Computed values

We ran r2SCAN on the In1 O3 Sc1 (0001) surface in R-3, No. 148 (9.6 Å thick film) and found that its surface energy is 1.4 J/m^2.
When B4 N3 P1 in Pm-3m, No. 221 is calculated with MACE-MPA-0 (machine-learned potential) (remark: doubtful: the cell and its end members may not have kept one structure), the mixing energy relative to BP and BN in the Fm-3m structure is 638.2 meV atom⁻¹.
We ran LDA on a Pt atom occupying a Ni lattice site (Pt_{Ni}) in Ni1 Ru1 in R-3m, No. 166 (1 out of 16) and found that its DOS near EF (about ±0.4 eV) is 1.498 states/eV per atom.
We ran PBEsol on Ba3Zr2SnO9 in P-3m1 and found that its electron effective mass m* is 0.76 m_e.
When HfTiCl8 in P2 is calculated with r2SCAN+rVV10 (remark: doubtful), the hole effective mass (harmonic mean over directions) is 1.842 m_e.
When a sheet of MoReS4 in Pmma (2 layers) is calculated with optB88-vdW, the WF is 4.6 eV.
We ran r2SCAN+rVV10 on the (11-20) surface of PbSnSSe in R3m (8.5 Å film) and found that its calculated Eg (direct) is 1.364 eV.
We ran r2SCAN+D3(BJ) on a W atom occupying a Mo lattice site (W_{Mo}) in Mo1 Nb1 Se4 in P-6m2, No. 187 (1 out of 4) and found that its unit-cell parameter a is 3.380 Å, its c is 12.89 Å, its mean distance between the dopant and its 6 nearest neighbours is 2.540 Å and its volume change per atom is -0.059 %.
We ran PBE on the (100) surface of TiPdSi2 in Pmn21 (3.9 Å film) and found that its surface energy is 1.2 J/m^2.
We ran r2SCAN on a neutral In vacancy in a sheet of InGaS2 (36-atom cell) and found that its height difference Δz between the highest and lowest atoms is 5.157 Å, its mean radial shift ⟨Δr⟩ of the defect's first neighbours (negative if inward) is -0.401 Å and its maximum host-atom displacement Δr_max is 1.772 Å.
We ran PW91 on Nb1 Ru2 Si2 Sr1 in P4mm, No. 99 and found that its DOS near EF (about ±0.4 eV) is 0.778 states/eV per atom.
When the L12 HfIr3 (111) surface (6.8 Å thick film) is calculated with PBEsol, the WF is 5.0 eV.